Simulation summary

DFT-HSE06 predicts that the (10-10) Y<sub>6</sub>MnAs<sub>2</sub> surface (P-62m, #189) (13.5 Å film) has a calculated band-gap energy of 0.00 eV.